Computed values

Y4CNS2 [P2/m]
functional: r²SCAN
energy of formation: -1.89 eV per atom

Hf2TiS6 [R-3]
functional: HSE06+D3(BJ)
energy of formation: -1.75 eV per atom